Computed values

Rh5Sr2Zn5 (Pmmm); r²SCAN; density of states within about 0.4 eV of the Fermi level: 0.560 states/eV per atom
YZn6Zr (P-6m2); PET-OMat-S (machine-learned potential); volume: 18 Å³ per atom